Simulation summary

[GGA-PBEsol] Y3ScC2 (R-3m): volume per atom = 21.1 Å3/atom